DFT results

the decomposition of chemisorbed or physisorbed Hf(NH)Br to surface-bound HfNBr and H on Hf/N-terminated HfN(100) was studied in optB88-vdW//rev-vdW-DF2 (remark: the same calculation in rev-vdW-DF2 missed its lab check; the program warned about an electronic state; the barrier may be too low, as DFT didn't follow the whole path), where its transition-state energy relative to the adsorbed reactant equals 1.14 eV.